Simulation summary

r2SCAN + Landauer transport run on Co substituting for Ni at the Σ5 (210)[001] symmetric tilt grain boundary in CsCl-type NiAl, 1.36 solute atoms per nm² (remark: this method missed its lab check on pure metals' clean boundaries; the solute hardly binds there; the solute's site lies off the boundary plane; what a magnetic solute adds depends strongly on the functional; the functionals differ on the solute's moment; may not be converged) finished: spin-up specific resistance = 1.59 fΩ m², AR_↓ = 2.04 fΩ m²
LDA + Landauer transport run on (33-65) twin–matrix interface in TaN (structure type WC) (remark: the same calculation in r2SCAN missed its lab check on pure metals' clean boundaries; a lower structure may exist; sensitive to the cell, as the crystal has few channels; its magnetic state is unsure) finished: spin-up specific resistance = 91.2 fΩ m², AR_↓ = 91.2 fΩ m²
LDA + Landauer transport run on Mn-doped Σ5 (001) twist grain boundary of bcc Mo, substituting for Mo, 1.01 solute atoms per nm² (remark: the same calculation in r2SCAN missed its lab check on pure metals' clean boundaries; what a magnetic solute adds depends strongly on the functional; the functionals differ on the solute's moment; may not be converged; its magnetic state is unsure) finished: spin-up specific resistance = 2.12 fΩ m², AR_↓ = 2.12 fΩ m²
LDA + Landauer transport run on Mn at the Σ19 (331)[1-10] symmetric tilt grain boundary in fcc Cu, substituting for Cu, 0.9 solute atoms per nm² (remark: the same calculation in r2SCAN missed its lab check on pure metals' clean boundaries; the functionals differ widely on the added resistance; what a magnetic solute adds depends strongly on the functional; may not be converged) finished: spin-up specific resistance = 0.494 fΩ m², AR_↓ = 0.660 fΩ m²
PBEsol + Landauer transport run on Σ11 (113)[1-10] symmetric tilt grain boundary in L1₂ Al3Sc with Co at the Sc site, 0.9 solute atoms per nm² (remark: the same calculation in r2SCAN missed its lab check on pure metals' clean boundaries; the functionals differ widely on the added resistance; what a magnetic solute adds depends strongly on the functional; the functionals differ on the solute's moment; may not be converged; its magnetic state is unsure) finished: spin-up specific resistance = 3.42 fΩ m², AR_↓ = 3.42 fΩ m²
r2SCAN + Landauer transport run on Co substituting for Si at the (011) twin boundary in MnP-type NiSi, 1.51 solute atoms per nm² (remark: this method missed its lab check on pure metals' clean boundaries; the solute hardly binds there; the solute's site lies off the boundary plane; what a magnetic solute adds depends strongly on the functional; may not be converged) finished: spin-up specific resistance = 4.89 fΩ m², AR_↓ = 4.97 fΩ m²
r2SCAN + Landauer transport run on manganese-containing Σ = 3 (111)[1-10] symmetrical tilt (coherent twin) boundary in face-centred cubic Ir, substituting for Ir, 5.21 solute atoms per nm² (remark: this method missed its lab check on pure metals' clean boundaries; what a magnetic solute adds depends strongly on the functional; may not be converged) finished: spin-up specific resistance = 0.756 fΩ m², AR_↓ = 1.01 fΩ m²
PBEsol + Landauer transport run on Co at the Σ9 (221)[1-10] symmetric tilt grain boundary in fcc Rh, substituting for Rh, 4.62 solute atoms per nm² (remark: the same calculation in r2SCAN missed its lab check on pure metals' clean boundaries; the functionals differ widely on the added resistance; what a magnetic solute adds depends strongly on the functional; may not be converged) finished: spin-up specific resistance = 0.818 fΩ m², AR_↓ = 0.892 fΩ m²